With r2SCAN+rVV10, we obtain for K2PdS2 (Immm) (anion: S) an energy change on hydrolysis to give H2S of 0.24 eV per H₂O.
With DD-RSH-CAM with spin-orbit coupling, we obtain for orthorhombic IrPTe (Pbca, no. 61) a theoretical bandgap energy of 1.3 eV.